Calculated properties

Within PBEsol, monoclinic ScGaAl2N4 (Cm, #8) is found to have a transverse acoustic velocity vT in polycrystalline form of 4.433 km s⁻¹ and a Debye temperature from elastic constants of 651.7 K. triclinic SrAgIBr5 (P1, #1) was studied in PET-OMAD-S (machine-learned potential), where its transverse acoustic velocity vT in polycrystalline form equals 1.071 km s⁻¹ and its Debye temperature from elastic constants equals 107.5 K. Within r2SCAN, tetragonal calcium tungstate (I4_1/amd, #141) is found to have a transverse acoustic velocity vT in polycrystalline form of 2.372 km s⁻¹ and a Debye temperature from elastic constants of 320.2 K. Experimentally, CaWO4 (tetragonal, I41/a) has a transverse speed of sound of 2.465 km/s (295 K, Hill average of measured adiabatic single-crystal elastic constants) and a Debye temperature of 349.1 K (293 K, from elastic constants, Hill average of single-crystal elastic constants). Within r2SCAN, orthorhombic WPd2 (Immm, #71) is found to have a transverse acoustic velocity vT in polycrystalline form of 2.772 km s⁻¹ and a Debye temperature from elastic constants of 375.2 K.